CaScPt2Zn (I-4m2) by DFT (PBEsol) -> resistivity ρ at 300 K 20.3 μΩ cm